[rev-vdW-DF2] AsSeCl (R3m): hole mass (harmonic mean over directions) = 0.763 m_e, shear modulus (Hill average) = 15.98 GPa, Young's modulus (Hill average) = 40.72 GPa, elastic constant C11 = 80.33 GPa, elastic constant C12 = 25.16 GPa
[PET-OMAD-S (machine-learned potential)] CaMg2NBi (P4/mmm) (remark: without LO-TO splitting): highest zone-center phonon = 384 cm-1